Computed values

PET-OMat-S (machine-learned potential) gives hexagonal Hf<sub>2</sub>MnO<sub>3</sub> (P-62c, No. 190) an aggregate shear-wave velocity V<sub>S</sub> of 2.691 km s⁻¹ and a Debye temperature derived from elastic moduli of 387.4 K.

r2SCAN gives NbV3Mo2Si2 (Pmm2) an aggregate shear-wave velocity V<sub>S</sub> of 4.092 km s⁻¹ and a Debye temperature derived from elastic moduli of 561.9 K.

MACE-MPA-0 (machine-learned potential) gives orthorhombic CsRb<sub>2</sub>TaS<sub>2</sub>Se<sub>2</sub> (Fmm2, No. 42) an aggregate shear-wave velocity V<sub>S</sub> of 1.226 km s⁻¹ and a Debye temperature derived from elastic moduli of 122.8 K.

PET-MAD-S 1.6 (machine-learned potential) gives monoclinic TiTa<sub>2</sub>Si<sub>5</sub>Ge (C2, No. 5) an aggregate shear-wave velocity V<sub>S</sub> of 3.983 km s⁻¹ and a Debye temperature derived from elastic moduli of 536.6 K.

PBEsol gives monoclinic Li<sub>2</sub>Pb<sub>2</sub>S<sub>3</sub> (C2/m, No. 12) an aggregate shear-wave velocity V<sub>S</sub> of 1.820 km s⁻¹ and a Debye temperature derived from elastic moduli of 213.8 K.

MACE-MPA-0 (machine-learned potential) gives SrCa3O12 (C2) an aggregate shear-wave velocity V<sub>S</sub> of 2.910 km s⁻¹ and a Debye temperature derived from elastic moduli of 412.4 K.

PBEsol gives trigonal FeCo<sub>4</sub>Ni (P3m1, No. 156) an aggregate shear-wave velocity V<sub>S</sub> of 3.052 km s⁻¹ and a Debye temperature derived from elastic moduli of 465.1 K.

PET-OMat-S (machine-learned potential) predicts that monoclinic Ag<sub>10</sub>Cu<sub>3</sub>Au (Pm, No. 6) has an aggregate shear-wave velocity V<sub>S</sub> of 1.521 km s⁻¹ and a Debye temperature derived from elastic moduli of 200.4 K.

MACE-MPA-0 (machine-learned potential) gives orthorhombic CuNi<sub>5</sub>Ag<sub>6</sub>Al<sub>4</sub> (Fmm2, No. 42) an aggregate shear-wave velocity V<sub>S</sub> of 2.085 km s⁻¹ and a Debye temperature derived from elastic moduli of 287.7 K.

MACE-MPA-0 (machine-learned potential) predicts that Co2NiPt7Cu6 (P1) has an aggregate shear-wave velocity V<sub>S</sub> of 1.871 km s⁻¹ and a Debye temperature derived from elastic moduli of 263.9 K.

PET-OMat-S (machine-learned potential) predicts that monoclinic Ta<sub>4</sub>Nb<sub>2</sub>V (P2<sub>1</sub>/m, No. 11) has an aggregate shear-wave velocity V<sub>S</sub> of 1.334 km s⁻¹ and a Debye temperature derived from elastic moduli of 173.5 K.

MACE-MPA-0 (machine-learned potential) predicts that tetragonal Ag<sub>12</sub>SiGeS<sub>2</sub>O<sub>16</sub> (I-4m2, No. 119) has an aggregate shear-wave velocity V<sub>S</sub> of 1.846 km s⁻¹ and a Debye temperature derived from elastic moduli of 253.7 K.

PBEsol predicts that Zr4Ta2Si5 (C2/m) has an aggregate shear-wave velocity V<sub>S</sub> of 2.566 km s⁻¹ and a Debye temperature derived from elastic moduli of 319.6 K.

PET-OMat-S (machine-learned potential) gives monoclinic Ta<sub>4</sub>MnNb<sub>5</sub>Ni<sub>2</sub> (C2/m, No. 12) an aggregate shear-wave velocity V<sub>S</sub> of 2.320 km s⁻¹ and a Debye temperature derived from elastic moduli of 303.7 K.

PET-OMAD-S (machine-learned potential) gives triclinic Ag<sub>4</sub>AlGa<sub>3</sub>Se<sub>8</sub> (P1, No. 1) an aggregate shear-wave velocity V<sub>S</sub> of 1.740 km s⁻¹ and a Debye temperature derived from elastic moduli of 201.5 K.

PBEsol predicts that Fe3Al (Immm) has an aggregate shear-wave velocity V<sub>S</sub> of 3.472 km s⁻¹ and a Debye temperature derived from elastic moduli of 514.0 K.

PBEsol gives tetragonal Hf<sub>5</sub>Co<sub>4</sub>Zn (P4/mmm, No. 123) an aggregate shear-wave velocity V<sub>S</sub> of 1.998 km s⁻¹ and a Debye temperature derived from elastic moduli of 267.9 K.

PET-OMAD-S+D3(BJ) (machine-learned potential) predicts that Ir8Te3S9 (P1) has an aggregate shear-wave velocity V<sub>S</sub> of 2.674 km s⁻¹ and a Debye temperature derived from elastic moduli of 347.4 K.

PET-MAD-S 1.6 (machine-learned potential) predicts that monoclinic RuOsTe<sub>2</sub>Se<sub>2</sub> (C2, No. 5) has an aggregate shear-wave velocity V<sub>S</sub> of 2.899 km s⁻¹ and a Debye temperature derived from elastic moduli of 345.4 K.

HSE06 predicts that Mg3ZnGa2P2N8 (P1) has an aggregate shear-wave velocity V<sub>S</sub> of 4.745 km s⁻¹ and a Debye temperature derived from elastic moduli of 709.9 K.

MACE-MPA-0 (machine-learned potential) gives monoclinic Ta<sub>3</sub>NbNi<sub>2</sub>Si<sub>4</sub> (Cm, No. 8) an aggregate shear-wave velocity V<sub>S</sub> of 3.601 km s⁻¹ and a Debye temperature derived from elastic moduli of 494.0 K.

PBEsol gives triclinic Be2SnSiSb2As2 (P1) an aggregate shear-wave velocity V<sub>S</sub> of 2.852 km s⁻¹ and a Debye temperature derived from elastic moduli of 331.0 K.

PBEsol predicts that Na4Cd4AsP3 (P-43m) has an aggregate shear-wave velocity V<sub>S</sub> of 2.507 km s⁻¹ and a Debye temperature derived from elastic moduli of 297.8 K.

PET-MAD-S 1.6 (machine-learned potential) gives monoclinic LaY<sub>5</sub>As<sub>3</sub>P<sub>3</sub> (Cm, No. 8) an aggregate shear-wave velocity V<sub>S</sub> of 3.293 km s⁻¹ and a Debye temperature derived from elastic moduli of 372.7 K.